Simulation summary

Task: estimate the PW91 result for L12 AgAu3 (Pm-3m).
Answer: volume 18.2 Å³/atom

Q: What does DFT-PBE give for Ca substituting for Na in NaFeO2 (C2/m) (1 in 8)?
A: The unit-cell parameter a is 5.390 angstrom, the cell parameter along the b axis is 3.035 angstrom, the unit cell dimension c is 5.657 angstrom, the ⟨d<sub>NN</sub>⟩ (dopant site, 6-fold coordination) is 2.336 angstrom and the change in average atomic volume is 0.915 %.

Task: estimate the DFT-PBEsol result for a (001) slab of cadmium(II) oxide (CdO) (Fm-3m) (film 7.2 angstroms in thickness) (remark: doubtful: it includes the strain energy of another functional's geometry).
Answer: surface energy 0.76 J/m2
When CdO (Fm-3m) is measured, the mean surface energy is 0.5 J/m² (rough surface enthalpy from heat of dissolution of powder, heat of solution calorimetry).

Task: estimate the revPBE result for YScN<sub>2</sub> (P4/mmm) (remark: doubtful: it includes the strain energy of another functional's geometry).
Answer: formation enthalpy -1.59 eV atom⁻¹

Task: estimate the WC result for Ga<sub>Ge</sub> (site 2 of 2) in Pt<sub>3</sub>PdGe<sub>2</sub>Si<sub>2</sub> (Pm) (with 12.5% gallium).
Answer: D(E) averaged from about 0.4 eV below to about 0.4 eV above E<sub>F</sub> 0.252 states/eV per atom

Task: estimate the DFT-PBEsol result for the (110) surface of Sc3In2N5 (I4/mmm) (9.1 Å film).
Answer: CBM depth below vacuum 3.10 eV

Q: What does DFT (r2SCAN) give for NaLiO (Pnma)?
A: The calculated bandgap is 4.40 eV.

Q: What does DFT (LDA) give for the (100) surface of Ti3MoN2 (Imm2) (8.2 Å film)?
A: The average nearest-neighbor distance is 1.998 angstrom, the distance between the top and bottom atomic planes of the slab is 6.503 angstrom and the minimum atomic pair distance r<sub>min</sub> is 1.963 angstrom.

Q: What does MACE-MPA-0 (machine-learned potential) give for neutral V<sub>Ru</sub> in marcasite-type ruthenium diphosphide (Pnnm) (24-atom host supercell, Ru-rich regime)?
A: The ΔE<sub>f</sub> is 3.81 eV.

Q: What does DFT-PBE give for a (001) slab of B1 magnesia (film 6.4 angstroms in thickness)?
A: The ionization potential is 5.23 eV.
Measurements on MgO (Fm-3m) find an ionisation energy of 9.1 eV (UPS).

Task: estimate the DFT-PBEsol result for neutral V<sub>As</sub> (site 3 of 3) in ordered GaAs<sub>0.6</sub>Sb<sub>0.4</sub> (Cm) (simulation box of 30 atoms).
Answer: calculated E<sub>gap</sub> (HOMO-LUMO) 0.000 eV

Q: What does rev-vdW-DF2 give for a (100) slab of WMo<sub>5</sub> (C2/m) (film 15.4 angstroms in thickness)?
A: The D(E) averaged from about 0.2 eV below to about 0.2 eV above E<sub>F</sub> is 0.666 states/eV per atom.

Q: What does DFT-PBEsol give for TiVO<sub>4</sub> (Cmmm)?
A: The formation enthalpy is -2.76 eV atom⁻¹.

Task: estimate the PW91 result for In2ScAlO6 (Cm).
Answer: m<sub>e</sub>* 0.29 m_e

Q: What does DFT-PBE give for a (11-20) slab of ordered In<sub>0.8</sub>Al<sub>0.2</sub>P (R3m) (film 8.3 angstroms in thickness)?
A: The CBM depth below vacuum is 3.94 eV.

Q: What does PBEsol0 give for MgCd<sub>2</sub>S<sub>3</sub> (I-4m2)?
A: The calculated maximum bandgap in the neighbourhood of the Fermi energy is 3.399 eV and the calculated E<sub>gap</sub> (HOMO-LUMO) is 3.399 eV.

Task: estimate the DFT-PBE result for Al<sub>Ge</sub> in ordered Ge<sub>0.25</sub>Si<sub>0.75</sub> (R3m) (1-in-7 replacement).
Answer: unit-cell parameter a 3.908 angstrom, unit cell dimension c 19.29 angstrom, ⟨d<sub>NN</sub>⟩ (dopant site, 4-fold coordination) 2.439 angstrom and change in average atomic volume 0.522 %

Q: What does SevenNet-l3i5 (machine-learned potential) give for neutral V<sub>Sr</sub> (next to 12 Sr) in ordered Ba<sub>0.2</sub>Sr<sub>0.8</sub> (R-3m) (35-atom host supercell, Sr-rich regime)?
A: The ΔE<sub>f</sub> is 0.23 eV.

Task: estimate the optB88-vdW result for neutral Si<sub>Ge</sub> in ordered Ge<sub>0.5</sub>Si<sub>0.5</sub>O<sub>2</sub> (Pmn2<sub>1</sub>) (relative to the pure elements, supercell of 48 atoms) (remark: doubtful: it includes the strain energy of another functional's geometry).
Answer: ΔE<sub>f</sub> -3.83 eV

Task: estimate the PET-OMAD-S (machine-learned potential) result for neutral V<sub>Al</sub> (site 1 of 3) in D023 zirconium trialuminide (I4/mmm) (40-atom host supercell, Al-rich regime).
Answer: ΔE<sub>f</sub> 1.61 eV

Q: What does vdW-DF-cx give for Pb substituting for Cu in Cu2ZnSnSe4 (I-42m) (1 in 8) (remark: doubtful: it includes the strain energy of another functional's geometry)?
A: The substitution energy is 0.59 eV.

Task: estimate the DFT-PBE result for neutral V<sub>Au</sub> in Fe<sub>2</sub>Ni<sub>2</sub>AuCu (Pm) (simulation box of 36 atoms).
Answer: average displacement of first-nearest-neighbor atoms away from the defect site -0.068 angstrom and maximum atomic displacement in the host lattice 0.134 angstrom

Task: estimate the DFT-PBEsol result for neutral V<sub>Sb</sub> in PbSb<sub>2</sub>O<sub>3</sub>S<sub>3</sub> (Cm) (simulation box of 27 atoms).
Answer: calculated maximum bandgap in the neighbourhood of the Fermi energy 0.532 eV and calculated E<sub>gap</sub> (HOMO-LUMO) 0.116 eV

Task: estimate the DFT (r2SCAN) result for a freestanding sheet of ScGe<sub>2</sub>SbSe<sub>5</sub> (remark: doubtful).
Answer: CBM depth below vacuum 5.55 eV